Simulation summary

According to an optimally tuned hybrid (PBE-based, with a spin-orbit correction), CaZrF6 (P42/m) has a min. direct gap minus Eg (optimally tuned hybrid DFT) of 0.08 eV. According to r²SCAN, ordered Cd0.5Zn0.5S2C2N2 (I-4, No. 82) has a D_calc of 2.42 g cm⁻³, an E_compound − E_competing phases of 271 meV per atom and an energy of cohesion of 4.56 eV/atom. At the r²SCAN level, YAg2ScF12 (P-1, No. 2) shows a formation energy per atom of -2.73 eV/atom. At the r²SCAN level, NaScMo2O8 (P-3m1, No. 164) shows a high-frequency dielectric constant ε∞ (r2SCAN) of 3.33. According to r2SCAN+rVV10, MoP2 (Cmc21) has a D_calc of 5.96 g cm⁻³, an E_compound − E_competing phases of -30 meV per atom, an energy of cohesion of 4.94 eV/atom and a D(EF) of 0.17 per eV per atom. According to r²SCAN, Mg9Pd2Pb (P4/mmm, No. 123) has a hyperbolic bandwidth of 0.00 eV, a CIELAB chroma of 1, a L* value of 91, an a* (+ red, − green) of -1, a b* value of 1 and a lowest plasma energy ħω_p over all polarisations of 5.65 eV. At the PBEsol with the coupling to phonons level, BaSrGa2 (Amm2, No. 38) shows a linear specific heat coefficient of 27.05 mJ/(mol K²). According to r2SCAN+rVV10, ordered Mg0.5Hg0.5CrO4 (C2/m, No. 12) has a net magnetic moment μ of 0.00 μ_B/atom. According to r2SCAN+rVV10, BiAlBr6 (P-1, No. 2) has a formation energy per atom of -1.03 eV/atom. According to r2SCAN+rVV10, ThTaN3 (R-3c, No. 167) has a net magnetic moment μ of 0.00 μ_B/atom. According to HSE, Pr2ScIrO6 (P21/c, No. 14) (remark: 4f levels left out) has a computed direct band gap of 3.66 eV. According to r²SCAN, LiTa(BO3)2 (R-3, No. 148) has a formation energy per atom of -2.73 eV/atom. At the GGA-PBE level, CaPd2CuH (P4/mmm, No. 123) shows a formation energy per atom of -0.32 eV/atom. At the r2SCAN, of the electrons alone, at long wavelengths level, Rb4Sr2Sb2O (I4/mmm, No. 139) shows an optical anisotropy Δn of 0.220 and a n of 2.485. According to DFT-LDA, ScNi (Cmcm, No. 63) has a net magnetic moment μ of 0.00 μ_B/atom. At the a calculation of effective masses (r2SCAN on HSE06+D3's structure, without spin-orbit coupling) level, HgZnI4 (P21/m) shows an average hole effective mass of 0.99 mₑ, an electron density-of-states effective mass of 0.26 mₑ, a m*e along the lightest axis of 0.23 mₑ, a largest principal value of the conduction-band effective mass tensor of 0.34 mₑ, a splitting between the lowest and next conduction bands at the conduction band minimum of 0.66 eV and a hole density-of-states effective mass of 2.03 mₑ. In the lab, GaSe (hexagonal, P63/mmc) shows a density of 5.03 g/cm³. According to r²SCAN, gamma-GaSe (R3m) has a D_calc of 4.80 g cm⁻³, an E_compound − E_competing phases of -95 meV per atom and an energy of cohesion of 3.38 eV/atom. At the r²SCAN level, CsCo2P2 (I4/mmm) shows a formation energy per atom of -0.57 eV/atom. At the r²SCAN level, K2Ta2WO9 (P31m) shows a formation energy per atom of -2.75 eV/atom. At the r2SCAN+D4 level, AsTe2O6F (Pmn21, No. 31) shows a lowest optical phonon frequency at Γ of 51 1/cm, a highest zone-centre vibrational frequency including the LO shift of 932 1/cm and a smallest principal static dielectric constant of 9.56. According to GGA-PBEsol, ScMgH4 (P4/mmm) has a room-temperature resistivity of 16.4 μΩ·cm. At the anisotropic Eliashberg theory in r2SCAN level, ThTc2Si2 (I4/mmm) shows a Tc within anisotropic Migdal-Eliashberg theory at the r2SCAN level of 5.1 K. At the GGA-PBEsol level, Mg2RhPd (Fm-3m, No. 225) shows an electrical resistivity due to phonon scattering at 300 K along the least resistive direction of 3.85 μΩ·cm, a ratio of the largest to the smallest principal resistivity of 1.00, a Ziman resistivity ρe-ph at T = 77 K of 0.63 μΩ·cm, a phonon-limited TCR at 300 K of 0.36 % per K, a τ_Drude(300 K) of 41.1 fs and a ħω_p (PBEsol) of 5.57 eV. At the r2SCAN+rVV10 level, cubic Laves phase YPt2 shows a solar absorption efficiency of a flat surface of 40 %, a quasi-static Q_LSPR (−ε1/ε2) at 633 nm of 0.00, a spectral reflectance at 633 nm of 58 %, a light transmittance τv of a layer of thickness 10 nm under daylight illumination of 12 %, a difference in reflectivity between polarization directions at a wavelength of 633 nm of 0 points and an avg. imaginary dielectric constant from band-to-band transitions (800–2500 nm) of 39.9. At the r2SCAN+rVV10 level, KAuS5 (Ibam, No. 72) shows a D_calc of 3.87 g cm⁻³, an E_compound − E_competing phases of 0 meV per atom and an energy of cohesion of 3.28 eV/atom. At the r²SCAN level, CuAuS (Cmme) shows a net magnetic moment μ of 0.00 μ_B/atom. At the r2SCAN+U level, AlUO3 (Pm-3m, No. 221) shows a net magnetic moment μ of 0.00 μ_B/atom. At the linear response in PBEsol level, A15 Mo3Sn (Pm-3n, No. 223) shows an electron-phonon interaction constant λ of 0.44. According to r2SCAN, of the electrons alone, at long wavelengths, LiZrPdTl (F-43m) has an optical anisotropy Δn of 0.000 and a n of 4.610. According to r²SCAN, L12 Zr3Al has a r2SCAN resistivity of a square wire of width 8 nm at 300 K of 54.6 μΩ·cm. According to r²SCAN, RaZr4S8 (R-3m) has a D_calc of 3.87 g cm⁻³, an E_compound − E_competing phases of -1 meV per atom, an energy of cohesion of 5.63 eV/atom and a D(EF) of 0.38 per eV per atom. At the r2SCAN+rVV10 level, Na3H3Se2S (P21/m, No. 11) shows a highest value of the Brillouin figure n⁷p²/(ρv) of 491.3 10⁻⁹ m² s/kg, a pressure coefficient of the mean refractive index of 22.15 10⁻³ per GPa, a largest stress-optical coefficient of 76.9 per TPa and a max. AOFM for longitudinal acoustic waves of 25.83 10⁻¹⁵ s³/kg.